DFT results

crystal, symmetry, case, method, mean atomic volume [Å^3/atom]
Sn4S7Se, Pm, -3% uniaxial strain along [100], PBE+D3(BJ), 22.6